With r²SCAN+rVV10, we obtain for the reaction Si2H6(g) + H* → SiH3* + SiH4(g) (exchange with a surface group; the molecule's Si atom gives one of its own H atoms to the leaving group, and takes the surface's) at a surface Si atom on hydrogen-covered silicon (001)-2×1 surface with its in-plane lattice parameter changed by −1.5% (periodic surface cell, 2.29 nm²) a Si-Si bond length of the newly formed bond in the product of 2.34 Å and a bond distance of the new Si-H bond in the product state of 1.49 Å.